Formula  Symmetry  Case  Theory  Calculated energy band gap [eV]
MoV  Cmm2  at the lattice parameters of NbMo  DFT-PBEsol  0.00